{"compound": "YRhB4", "space_group": "Pbam, #55", "method": "r2SCAN meta-GGA", "bulk modulus B [GPa]": 220}
{"compound": "MoRu", "space_group": "Cmmm, #65", "method": "r2SCAN meta-GGA", "bulk modulus B [GPa]": 294}
{"compound": "Ca7Ge3N2", "space_group": "Cmmm", "method": "r2SCAN meta-GGA", "bulk modulus B [GPa]": 53}
{"compound": "Sm2US5", "space_group": "Pnma, #62", "method": "r2SCAN meta-GGA", "bulk modulus B [GPa]": 79}
{"compound": "Sr4Zn2AlSi5", "space_group": "P-6m2, #187", "method": "r2SCAN meta-GGA", "bulk modulus B [GPa]": 54}
{"compound": "CaGa2SnO6", "space_group": "R3, #146", "method": "r2SCAN meta-GGA", "bulk modulus B [GPa]": 165}
{"compound": "Ba2SrB2S6", "space_group": "C2/m", "method": "r²SCAN+rVV10", "bulk modulus B [GPa]": 43}
{"compound": "Ba2Zn4AlSi3", "space_group": "P-4m2, #115", "method": "r2SCAN meta-GGA", "bulk modulus B [GPa]": 64}